Zr2CoNi (space group P21/m, no. 11), (010) facet, 6.0 Å thick film
functional: SevenNet-0 (machine-learned potential)
surface energy γ: 1.74 J/m2